First-principles data

theta-TaN by r2SCAN, harmonic → maximum phonon frequency (r2SCAN) 641 cm⁻¹, ω_min at cell-doubling q-points (r2SCAN, negative if imaginary) 151 cm⁻¹, top-to-bottom frequency ratio of the lowest-lying gap in the r2SCAN phonon spectrum (set to 1 in the absence of a gap) 1.69
TiNi8Ga3 in Pm, No. 6 by r2SCAN, harmonic → maximum phonon frequency (r2SCAN) 293 cm⁻¹, ω_min at cell-doubling q-points (r2SCAN, negative if imaginary) 43 cm⁻¹, ω_upper/ω_lower of the lowest phonon gap (r2SCAN, 1 if none) 1, volumetric lattice heat capacity CV/V at 298 K from r2SCAN harmonic phonons 3.34 MJ/(m³·K)